| formula | case | functional | remark | ΔE_mix vs. isostructural 2D MoS₂ and 2D MoSe₂ [meV per atom] |
|---|---|---|---|---|
| Mo3Se5S | sheet | PBE | doubtful: the cell and its end members may not have kept one structure | 0.154 |
| Mo3SeS5 | sheet | PBE | doubtful: the cell and its end members may not have kept one structure | 0.070 |